{"formula": "La8Ir3", "sg": "R-3", "xc": "BLYP", "density of states N(E) averaged over approximately E_F ± 0.4 eV [states/eV per atom]": 1.189}
{"formula": "Ni", "experiment": "ordered moment 0.6 μB (fcc, for Ni, 0 K, neutron diffraction)", "xc": "BEEF-vdW", "density of states N(E) averaged over approximately E_F ± 0.4 eV [states/eV per atom]": 1.517, "spin polarisation of the electronic states near the Fermi level [%]": -72.30, "largest single-site spin moment (m_max) [μB]": 0.657}